Calculated properties

formula, space group, functional, result
Pt6PdCo5, Cmmm, r2SCAN, n(Co 3d) per atom summed over filled states 7.6; DOS-weighted average of E − EF over occupied Co 3d states -2.86 eV; n(Pd 4d) per atom summed over filled states 9.3; DOS-weighted average of E − EF over occupied Pd 4d states -3.21 eV; n(Pt 5d) per atom summed over filled states 9.0; DOS-weighted average of E − EF over occupied Pt 5d states -3.66 eV
C15H16ClCuN3O2, P-1, r²SCAN+rVV10, n(C 2p) per atom summed over filled states 2.7; barycentre of the filled part of the C 2p band referenced to the valence band edge Ev -5.28 eV; n(O 2p) per atom summed over filled states 4.6; barycentre of the filled part of the O 2p band referenced to the valence band edge Ev -4.17 eV; n(Cl 3p) per atom summed over filled states 5.7; barycentre of the filled part of the Cl 3p band referenced to the valence band edge Ev -1.86 eV
Sn4AgIr3Ba2, P-4m2, r2SCAN, n(Sn 5s) per atom summed over filled states 1.5; DOS-weighted average of E − EF over occupied Sn 5s states -7.64 eV; n(Sn 5p) per atom summed over filled states 2.9; DOS-weighted average of E − EF over occupied Sn 5p states -3.02 eV
Os2BiO6, C2/c, r2SCAN, n(Bi 6s) per atom summed over filled states 1.7; DOS-weighted average of E − EF over occupied Bi 6s states -9.72 eV; n(Bi 6p) per atom summed over filled states 1.3; DOS-weighted average of E − EF over occupied Bi 6p states -5.14 eV; n(Os 5d) per atom summed over filled states 5.5; DOS-weighted average of E − EF over occupied Os 5d states -4.69 eV